Q: What does DFT-r2SCAN give for one Cl atom captured by the W monovacancy in trigonal tungsten hemicarbide (space group P-31m) (Cl adjacent to 3 W and 5 C, with off-site displacement of host C) (remark: not checked against measurements)?
A: The binding energy of interstitial chlorine to the vacancy excluding ZPE (positive for attraction) is 3.81 eV and the interstitial Cl–vacancy binding energy including zero-point energy (positive = attractive) is 3.79 eV.

Task: estimate the HSE06 ΔSCF on r2SCAN+rVV10 geometries result for a Zr atom (bonded to 4 Cl, and to F of the surface) of intact adsorbed ZrCl4 on amorphous SiO2 with 4.1 F atoms/nm² (surface concentration Γ = 0.69 nm⁻²) (remark: its lab check passed, but had no case like this; one small patch, and a learned potential made the glass; the surface is metastable, as it has a lower form; its calibration, in a metal, may not carry over; less sure for a transition metal in a compound).
Answer: Zr 3d5/2 binding energy (referenced to the vacuum level of the adsorbate-free surface, calibrated to one measured line) 188.70 eV

Q: What does r2SCAN+rVV10 give for N2O adsorbed on bare monoclinic HfO2(001) (coverage 0.95 per nm², intact) (remark: the surface is metastable, as it has a lower form)?
A: The electronic adsorption energy ΔE_ads, exothermic negative is -0.76 eV.

Q: What does HSE06 + one-dimensional multiphonon theory give for a Ru dopant on a Cd site in cadmium(II) telluride (total magnetization (μB): 3 for q = +1, 4 for q = 0, metastable minimum for q = +1) (remark: a lower electronic state was found; from an extrapolated curve; near or past the s-wave limit, so it only shows fast capture; such values missed their lab check badly, and real capture can be far faster)?
A: The direct MPE hole capture cross section at 300 K (initial charge 0) is 5.3e-14 cm², the direct MPE hole capture cross section at 150 K (initial charge 0) is 8.2e-14 cm², the direct MPE hole capture cross section at 450 K (initial charge 0) is 3.9e-14 cm², the direct multiphonon rate coefficient for hole capture at T = 300 K into the defect with initial charge q = 0 is 7e-07 cm³/s and the activation energy of the hole capture cross section near 300 K for charge state 0 is -0.02 eV.